- Ni2P [P-62m]: PET-OMATPES (a learned potential that was trained on r²SCAN), at its own relaxed structure and not DFT's ΔE_f -0.48 eV atom⁻¹ [observed: formation enthalpy -44 kcal/mol (298 K)]
- TlGaTe2 [I4/mcm]: r²SCANh ΔE_f -0.49 eV atom⁻¹
- monoclinic K4Ge(P2S6)2 [C2/c]: vdW-DF-cx ΔE_f -0.70 eV atom⁻¹
- Cr2AlC MAX phase [P63/mmc]: revPBE+D3 ΔE_f -0.19 eV atom⁻¹